First-principles data

Task: estimate the DFT-PBEsol result for SrScAu2Zn2 (space group C2/m).
Answer: average volume per atom 21 Å³/atom